Simulation summary

At the r2SCAN+rVV10 level, HgBeTe2 (space group No. 122) shows an energy of formation of -0.3 eV per atom. At the DFT-r2SCAN level, ZnBeS2 (space group No. 122) shows an energy of formation of -1.1 eV per atom.